Computed values

| Crystal | Case | Functional | Remark | Result |
|---|---|---|---|---|
| amorphous oxide of In and Ga in the atomic ratio 3:1 | O atom (neighbours Ga at 1.85 Å (which has 4 O), In at 2.17 Å (5 O), In at 2.23 Å (6 O), In at 2.56 Å (6 O); 2.81 Å from the defect) at interstitial H (charge -1; as H on metal; nearest metals In at 1.9 Å, In at 2.0 Å, Ga at 2.8 Å, Ga at 3.2 Å and In at 3.4 Å) | LAK on r²SCAN geometries | such values missed their lab check; a learned potential made the glass; usually not the lowest form at this charge | electric quadrupole coupling constant C_Q of the O-17 nucleus -2.87 MHz; electric field gradient asymmetry parameter 0.34 |
| amorphous InGaZnO4 generated with a cooling rate of 270 K/ps | O atom (bonded to 3 In and 1 Zn; 2.64 Å from the defect) at interstitial H (charge -1; as H on metal; nearest metals In at 1.8 Å, Zn at 2.1 Å, In at 2.8 Å, Ga at 3.1 Å and Zn at 3.3 Å) | HSE06 on r²SCAN geometries | such values missed their lab check; a learned potential made the glass; usually not the lowest form at this charge; includes a lasting rearrangement of the glass | electric quadrupole coupling constant C_Q of the O-17 nucleus -3.62 MHz |
| amorphous oxide with a metal composition of In:Ga:Zn = 5:1:6 | O atom (bonded to 3 In and 1 Ga; 2.09 Å from the defect) at interstitial H (charge -1; as a hydroxyl; nearest metals Zn at 2.5 Å, In at 2.6 Å, In at 2.6 Å, Ga at 2.7 Å and Zn at 2.9 Å) | HSE06 on r²SCAN geometries | such values missed their lab check; a learned potential made the glass; it may ionize in a larger cell; metals trap two of the electrons, and in HSE06 such forms are almost never as stable as charge +1; the sign means little, as η is near 1 | electric quadrupole coupling constant C_Q of the O-17 nucleus 1.86 MHz |
| amorphous oxide of In and Ga in the atomic ratio 1:2 | O atom (bonded to 2 In and 1 Ga at 1.87 to 2.16 Å), defect-free, melt-quenched sample 1 | LAK on r²SCAN geometries | such values missed their lab check; a learned potential made the glass | electric quadrupole coupling constant C_Q of the O-17 nucleus 5.25 MHz |
| amorphous In-Ga-Zn oxide (In:Ga:Zn = 10:1:1) | O atom (bonded to 4 In at 2.12 to 2.29 Å), defect-free, quenched sample 2 | r²SCAN with semicore states | such values missed their lab check; a learned potential made the glass | electric quadrupole coupling constant C_Q of the O-17 nucleus -2.94 MHz |
| amorphous oxide with a metal composition of In:Ga:Zn = 1:1:2 | O atom (bonded to 1 In, 1 Ga and 1 Zn; 2.85 Å from the defect) at interstitial H (charge -1; as H on metal; nearest metals Ga at 1.6 Å, Zn at 2.1 Å, Zn at 3.0 Å, In at 3.2 Å and Zn at 3.3 Å) | LAK on r²SCAN geometries | such values missed their lab check; a learned potential made the glass; usually not the lowest form at this charge; includes a lasting rearrangement of the glass | electric quadrupole coupling constant C_Q of the O-17 nucleus 4.07 MHz |
| amorphous In-Ga-Zn oxide (In:Ga:Zn = 2:1:1) | O atom (of a hydroxyl; neighbours Ga at 1.94 Å (which has 5 O), In at 2.20 Å (6 O); H at 0.985 Å; 0.99 Å from the defect) at interstitial H (charge -1; as a hydroxyl; nearest metals Ga at 2.5 Å, Ga at 2.6 Å, In at 2.7 Å, In at 2.7 Å and In at 2.8 Å) | DFT (r2SCAN) | such values missed their lab check; a learned potential made the glass; metals trap two of the electrons, and in HSE06 such forms are almost never as stable as charge +1; includes a lasting rearrangement of the glass | electric quadrupole coupling constant C_Q of the O-17 nucleus -4.57 MHz; electric field gradient asymmetry parameter 0.75 |
| amorphous In-Ga-Zn oxide (In:Ga:Zn = 3:1:1) | O atom (bonded to 2 In and 1 Zn; 3.21 Å from the defect) at an O vacancy (charge +2; the missing O was bonded to 2 In and 2 Zn; nearest metals Zn at 2.2 Å, In at 2.4 Å, In at 2.5 Å, Zn at 2.7 Å and Ga at 3.4 Å) | LAK on r²SCAN geometries | such values missed their lab check; a learned potential made the glass | electric quadrupole coupling constant C_Q of the O-17 nucleus 4.00 MHz |